Simulation summary

* MeCHO adsorbed on amorphous SiO2 with 2.1 OSiMe3 and 2.1 OH per nm², coverage 0.69 per nm², intact: rev-vdW-DF2//r2SCAN+rVV10 (remark: not checked against measurements; distant slab atoms move, so it may depend on the cell's size; one small patch, and a learned potential made the glass; the surface is metastable, as it has a lower form; at best metastable, as a reacted form is lower in r2SCAN+rVV10) E<sub>ad</sub> (negative values indicate attraction to the surface) -0.53 eV
* Pd in Fm-3m, solute Cd on the (111) surface, unreconstructed, with the B step (close-packed, with a triangular microfacet), on the vicinal (332) surface with terraces 12.7 Å wide, one Cd per 8.2 Å of step: RPBE on rescaled PBEsol geometries (remark: not checked against measurements) E<sub>terrace</sub> − E<sub>step</sub> (total energies at the most stable site of each kind, positive if the step is preferred) 0.15 eV, shift in step-edge energy per unit length for terrace-to-step transfer of cadmium -17 meV/Å, log10 enrichment factor of the preferred step site over the preferred terrace site from dilute-limit Boltzmann statistics at 25 °C 2.5, log10 enrichment factor of the preferred step site over the preferred terrace site from dilute-limit Boltzmann statistics at 200 °C 1.5, log10 enrichment factor of the preferred step site over the preferred terrace site from dilute-limit Boltzmann statistics at 400 °C 1.1
* silicon carbide in P6<sub>3</sub>mc, #186, 4H polytype, in uniaxial strain normal to (10-10), lateral lattice held: HSE06 on r2SCAN geometries (remark: not checked against measurements) ideal uniaxial strength at zero transverse strain (estimated at the strain where the r2SCAN stress peaks) 55.0 GPa
* the reaction dmap* → CH3N(CH3)CHCH(CH3)O* + H* on Si-terminated NiSi2(111), dmap: 1-dimethylamino-2-propoxide: harmonic transition-state theory on optB88-vdW//rev-vdW-DF2 (remark: the same calculation in rev-vdW-DF2 missed its lab check on barriers; the barrier may be too low, as DFT didn't follow the whole path) log₁₀ of the forward rate constant k<sub>f</sub> (s⁻¹) at 200 °C 1.2, log₁₀ of the forward rate constant k<sub>f</sub> (s⁻¹) at 300 °C 3.6, log₁₀ of the forward rate constant k<sub>f</sub> (s⁻¹) at 400 °C 5.2, log10 of the reverse reaction rate per site in s⁻¹ at unit coverages and 300 °C 6.4
* Cl on O's site in amorphous InGaZnO4, at an O site originally bonded to In at 2.06 Å, Zn at 2.16 Å, In at 2.21 Å, In at 2.24 Å: HISS (remark: a learned potential made the glass; not checked against measurements; one site in one model; includes a lasting rearrangement of the glass) reaction energy for filling the oxygen vacancy with ½Cl<sub>2</sub> (charge state 0 → +1, Fermi level at the CBM, negative if favorable) -1.30 eV, reaction energy for filling the oxygen vacancy with ½Cl<sub>2</sub> (charge state +2 → +1, Fermi level at the CBM, negative if favorable) -3.06 eV
* bare Rh(111) slab, C atom (in CH3; bonded to 3 H, and to 3 Rh of the surface) of reacted ZnMe2 (split into CH3Zn (on Rh) and CH3 (on Rh)), coverage 1.01 per nm²: PBEsol ΔSCF on r2SCAN+rVV10 geometries (remark: its lab check passed, but had no case like this; other products may be lower) E<sub>B</sub>(C 1s) (E<sub>F</sub> = 0, calibrated to one experimental line) 284.14 eV
* amorphous indium gallium zinc oxide with an atomic ratio of In:Ga:Zn = 3:1:1, In atom (neighbours O at 2.06, 2.08, 2.16, 2.18 and 2.25 Å; nearest metal In at 3.09 Å; 2.36 Å from the defect) at an O vacancy (charge +1; the missing O was bonded to 2 In, 1 Ga and 1 Zn; nearest metals Ga at 1.9 Å, In at 2.4 Å, In at 2.5 Å, Zn at 2.5 Å and In at 3.6 Å): r²SCAN (remark: a learned potential made the glass; it may ionize in a larger cell; this form is never the stable one in HSE06) s-like net spin within the atom's PAW radius 0.010 electrons, on-site p spin magnetisation within the PAW radius 0.005 electrons, on-site d spin population (PAW sphere) 0.003 electrons
* a-HfO<sub>2</sub> (OH coverage 6.7 nm⁻²) after Ru(dmbd)(CO)<sub>3</sub>(g) → Ru(dmbd)(CO)<sub>2</sub>(ads) + CO(g), reaction Ru(dmbd)(CO)2* + H2 → Ru(dmbd)(CO)(H2)* + CO, 1.19 nm² cell: rev-vdW-DF2//r2SCAN+rVV10 (remark: not checked against measurements; a higher saddle may lie on the way; one patch of a glass that a learned potential made; the ligand could probably leave far faster unaided; the precursor's own reaction is doubtful; the saddle covers only part of the step) reaction barrier from the adsorbed state 1.48 eV, ΔE‡ relative to the separated reactants 1.41 eV
* rutile germanium oxide, nickel replacing germanium (Ni<sub>Ge</sub>), in its lowest form at each charge: DD-r2SCAN (remark: not checked against measurements) relaxation volume in charge state -1 with the Fermi level at the valence band maximum 2.4 Å^3, trace of the relaxation volume tensor for q = -1, E<sub>F</sub> at the CBM -6.0 Å^3
* rocksalt magnesia, sodium replacing magnesium (Na<sub>Mg</sub>), charge -1: HSE shortest Na–O distance around Na (×6) 2.21 Å, k<sub>stretch</sub>(Na–O) for the 6 nearest O atoms 2.6 eV/Å²
* amorphous indium gallium zinc oxide with an atomic ratio of In:Ga:Zn = 2:1:3, Zn atom (with a share of the trapped electrons; neighbours O at 1.96, 2.01 and 2.07 Å; nearest metal In at 2.59 Å; 3.77 Å from the defect) at an O vacancy holding one H (charge -1; as H on metal; the missing O was bonded to 2 In and 2 Zn; nearest metals Zn at 1.9 Å, In at 1.9 Å, Zn at 2.3 Å, In at 2.6 Å and Zn at 3.7 Å): r2SCAN ΔSCF (remark: not checked against measurements; a learned potential made the glass; it may ionize in a larger cell; metals trap two of the electrons, and in HSE06 such forms are almost never as stable as charge +1; without the cell's charged background, about 0.2 eV higher per unit of positive charge) Zn 2p XPS binding energy shift vs. the mean over Zn atoms in the defect-free film 0.17 eV
* bixbyite indium sesquioxide, oxygen self-interstitial (O<sub>i</sub>), net spin 1 μB at charge -1 and 0 μB at charge -2: r²SCAN (remark: one charge is never the lowest (negative U); the host also self-traps holes; from an extrapolated curve; such barriers missed their lab check, and real ones can be far lower) E<sub>b</sub>,p (classical, CC diagram, q = -2 before capture) 0.26 eV